[PBEsol] Pb3GeSi14C2 in Pm: mixing enthalpy with respect to R3m Ge2Si7C and R3m Pb2Si7C = 22.13 meV/atom